Simulation summary

At the harmonic transition-state theory on rev-vdW-DF2 level, the reaction Rh(acac)(cod)* → Rh(acac)* + cod* on Rh(211) precovered with 5.6 CH3 per nm² (1.78 nm² cell, acac: acetylacetonate, cod: 1,5-cyclooctadiene) (remark: this method missed its lab check on clean surfaces' barriers; the layer rearranges into a higher form than its reference, and a lower one may exist; a lower path may have been missed; DFT didn't follow the whole path; may be too fast, as any rise to the separated fragments isn't counted) shows a log10 of the forward rate constant in s⁻¹ (200 °C) of -19.4, a log10 of the forward rate constant in s⁻¹ (300 °C) of -13.8, a log10 of the forward rate constant in s⁻¹ (400 °C) of -9.9 and a log10 of the reaction probability per collision from the gas (300 °C, if the layer doesn't block it) of -25.0.
According to r2SCAN molecular dynamics, the recoil ejection of Cl from the surface of a-HfO2 with each replaced O exchanged for 2 Cl, 0.8 per nm², starting from the bare surface (Cl bonded to 2 Hf atoms of the slab and 0.44 Å lower than the highest atom, initial velocity along the outward normal, 1.19 nm² supercell, T = 0 K) (remark: not checked against measurements; the fragment may still share charge with the slab where its flight was stopped; a learned potential made the glass; from the kinematics of one elastic head-on hit from behind, so not a sputtering threshold) has a minimum He ion energy to give the threshold recoil of 19.1 eV, a minimum Ne ion energy to give the threshold recoil of 7.54 eV, a minimum Ar ion energy to give the threshold recoil of 7.00 eV, a minimum Kr ion energy to give the threshold recoil of 8.34 eV, a minimum Xe ion energy to give the threshold recoil of 10.4 eV and a minimum electron energy to give the threshold recoil of 102 keV.